Within PET-MAD-S 1.6 (machine-learned potential), Ag2Zn2AlGaTe6 [P1] (remark: without LO-TO splitting) is found to have a highest zone-center phonon frequency of 311 cm⁻¹.